Calculated properties

reaction Rh(EtCp)(cod)* → Rh(cyclo[C(CHCH3)CHCHCHCH])(cod)* + H* on Rh(211) precovered with 7.9 O per nm², 1.78 nm² cell, cod: 1,5-cyclooctadiene by r²SCAN+rVV10//rev-vdW-DF2 (remark: the same calculation in rev-vdW-DF2 missed its lab check on clean surfaces' barriers; the barrier may be too high, as the path starts above the reactants' lowest state; the surface itself rearranges; the layer rearranges into a higher form than its reference, and a lower one may exist; the slab's lower magnetic state isn't used) => intrinsic activation energy of the surface step, from the adsorbed reactant 1.33 eV
reaction Al(acac)Cl* → AlCl* + acac* on Al/Cu-terminated θ-CuAl2(101), acac: acetylacetonate by RPBE//rev-vdW-DF2 (remark: DFT didn't follow the whole path) => intrinsic activation energy of the surface step, from the adsorbed reactant 0.67 eV
Ir(cyclo[CH2CH2CHCHCH2CHCHCH])(EtCp)* → Ir(EtCp)* + cyclo[CH2CH2CHCHCH2CHCHCH]* on Ir(100) by optB88-vdW//rev-vdW-DF2 (remark: the same calculation in rev-vdW-DF2 missed its lab check; an adsorbate's ring lies on the surface, and has nearly left its metal; DFT didn't follow the whole path) => intrinsic activation energy of the surface step, from the adsorbed reactant 1.25 eV
dissociation step *HCOOH → *HCO + *OH on O/Mo(110) with 6.2 O atoms per nm² already on the surface, 1.12 nm² surface supercell by optB88-vdW//rev-vdW-DF2 (remark: the same calculation in rev-vdW-DF2 missed its lab check on clean surfaces' barriers; the layer rearranges into a higher form than its reference, and a lower one may exist) => intrinsic activation energy of the surface step, from the adsorbed reactant 0.31 eV, Ea,rev (from separately adsorbed products) 1.62 eV, difference in gas-referenced transition-state energy between the covered and clean surfaces (covered − clean) 0.54 eV
HCHO* → CH2* + O* on Ru(0001) already carrying 5.9 × 10¹⁴ CH3/cm², 1.02 nm² surface supercell by optB88-vdW//rev-vdW-DF2 (remark: the same calculation in rev-vdW-DF2 missed its lab check on clean surfaces' barriers) => intrinsic activation energy of the surface step, from the adsorbed reactant 0.75 eV, Ea,rev (from separately adsorbed products) 1.61 eV, difference in gas-referenced transition-state energy between the covered and clean surfaces (covered − clean) 0.05 eV
MoOI4* → MoOI3* + I* on the Mo/Si-terminated (110) surface of tetragonal MoSi2 by r²SCAN+rVV10//rev-vdW-DF2 (remark: the same calculation in rev-vdW-DF2 missed its lab check) => intrinsic activation energy of the surface step, from the adsorbed reactant 0.20 eV, apparent activation energy relative to the gas-phase reactant -6.61 eV
reaction Al(CH3)2Cl* → Al(CH3)Cl* + CH3* on Al-terminated RuAl(100) precovered with 1.9 dmbd per nm², 1.61 nm² cell, dmbd: 2,3-dimethylbutadiene by r²SCAN+rVV10//rev-vdW-DF2 (remark: the same calculation in rev-vdW-DF2 missed its lab check on clean surfaces' barriers) => intrinsic activation energy of the surface step, from the adsorbed reactant 0.87 eV, apparent activation energy relative to the gas-phase reactant -0.94 eV
the reaction CH3CCHCCH* → CH2CCHCCH* + H* on Sc/Si-terminated ScSi(010) (axes c < a < b) by rev-vdW-DF2 (remark: this method missed its lab check) => intrinsic activation energy of the surface step, from the adsorbed reactant 0.79 eV
the reaction Al(EtCp)(CH3)2* → Al(EtCp)(CH3)* + CH3* on Al-terminated NiAl(100) by RPBE//rev-vdW-DF2 (remark: an adsorbate's ring lies on the surface, and has nearly left its metal) => intrinsic activation energy of the surface step, from the adsorbed reactant 0.50 eV
the reaction CH3N(CH3)CHC(CH2)O* → CH3N(CH2)CHC(CH2)O* + H* on Ni/Si-terminated NiSi(010) (axes b < a < c) by rev-vdW-DF2 (remark: this method missed its lab check) => intrinsic activation energy of the surface step, from the adsorbed reactant 1.23 eV
loss of one Cl atom from adsorbed SiCl2CH2CHCH2 to the Co/Si-terminated CoSi2(110) surface, leaving SiClCH2CHCH2* and Cl* by optB88-vdW//rev-vdW-DF2 (remark: the same calculation in rev-vdW-DF2 missed its lab check) => intrinsic activation energy of the surface step, from the adsorbed reactant 0.14 eV
the reaction Al(CH3CH(CH2)CH3)2(Cp)* → Al(CH3CH(CH2)CH3)2* + (Cp)* on Al/Ir-terminated IrAl(110) by RPBE//rev-vdW-DF2 (remark: an adsorbate's ring lies on the surface, and has nearly left its metal) => intrinsic activation energy of the surface step, from the adsorbed reactant 0.42 eV
cyclo[C(CHCH2)CHCHCHCH](ads) → cyclo[C(CHCH)CHCHCHCH](ads) + H(ads) over Al-terminated Ni2Al3 (10-11) by RPBE//rev-vdW-DF2 => intrinsic activation energy of the surface step, from the adsorbed reactant 1.87 eV
reaction Hf(cyclo[CCHCHCHCH])(Cp)* → Hf(Cp)* + cyclo[CCHCHCHCH]* on Hf/N-terminated HfN(100) by r²SCAN+rVV10//rev-vdW-DF2 (remark: the same calculation in rev-vdW-DF2 missed its lab check; DFT didn't follow the whole path) => intrinsic activation energy of the surface step, from the adsorbed reactant 1.53 eV
CHCNH* dissociating to CHCN* + H* on Al/Cu-terminated η2-CuAl(001) (b < c < a) by r²SCAN+rVV10//rev-vdW-DF2 (remark: the same calculation in rev-vdW-DF2 missed its lab check) => intrinsic activation energy of the surface step, from the adsorbed reactant 0.92 eV